Q: What does GFN1-xTB (tight binding) give for Ge3C (R3m)?
A: The bulk modulus is 93 GPa.

Task: estimate the DFT-PBEsol result for Mo2 Pb1 Sn3 (#42).
Answer: bulk modulus 124 GPa

Q: What does PET-MAD-S 1.6 (machine-learned potential) give for Li1 Sc1 Te2 (#166)?
A: The bulk modulus is 38 GPa.

Q: What does DFT (LDA) give for CaSnS2 (P4/mmm)?
A: The bulk modulus is 67 GPa.

Task: estimate the DFT-PBEsol result for Au1 Ir1 Zn1 Zr1 (#119).
Answer: bulk modulus 189 GPa

Task: estimate the PET-OMat-S (machine-learned potential) result for Cu2 Pt3 Sr1 (#191).
Answer: bulk modulus 127 GPa

Q: What does PET-OMat-S (machine-learned potential) give for As1 Ba1 Na1 (#129)?
A: The bulk modulus is 29 GPa.

Q: What does DFT-PBEsol give for Cu2 Ga2 Se1 Te3 (#5)?
A: The bulk modulus is 59 GPa.

Q: What does PET-MAD-S 1.6+D3(BJ) (machine-learned potential) give for Fr3OI (P63/mmc)?
A: The bulk modulus is 10 GPa.

Q: What does PET-OMAD-S (machine-learned potential) give for Ag2 Ca1 S4 Si1 (#121)?
A: The bulk modulus is 53 GPa.

Q: What does PET-OMat-S (machine-learned potential) give for Ag5 Co1 (#65) (remark: not the ground state)?
A: The bulk modulus is 99 GPa.

Task: estimate the AM05 result for NiCuSn4 (P4/mmm).
Answer: bulk modulus 93 GPa

Q: What does DFT-PBEsol give for Nb2 Ru1 (#139)?
A: The bulk modulus is 232 GPa.

Task: estimate the DFT-PBEsol result for Ni5 Re1 (#189).
Answer: bulk modulus 269 GPa

Task: estimate the DFT-PBEsol result for Cr1 H5 K1 Rb1 (#47) (remark: not the ground state).
Answer: bulk modulus 21 GPa

Task: estimate the DFT-PBEsol result for Hf1 N3 Ti1 Zr1 (#156).
Answer: bulk modulus 276 GPa

Task: estimate the PET-OMat-S (machine-learned potential) result for P1 Rh1 Ti1 (#216).
Answer: bulk modulus 168 GPa

Q: What does DFT-PBEsol give for Mg5 O1 Te4 (#119)?
A: The bulk modulus is 46 GPa.

Q: What does SevenNet-l3i5 (machine-learned potential) give for LaPtGa (P63/mmc)?
A: The bulk modulus is 80 GPa.

Q: What does DFT-PBEsol give for Cl1 Fe1 K1 O6 (#149)?
A: The bulk modulus is 69 GPa.

Task: estimate the rVV10 result for Ag1 Al1 P2 S1 Se5 (#1).
Answer: bulk modulus 32 GPa

Q: What does DFT-PBEsol give for Cd1 In2 N8 P2 Zn3 (#1)?
A: The bulk modulus is 169 GPa.

Task: estimate the DFT-HSE06 result for C2 Nb1 W2 (#166).
Answer: bulk modulus 342 GPa

Task: estimate the DFT-PBEsol result for Cl2 I2 Rb1 S1 Ta1 (#5).
Answer: bulk modulus 8 GPa